Calculated properties

- TeCl (No. 2): HSE06@PBE calculated band-gap energy 1.52 eV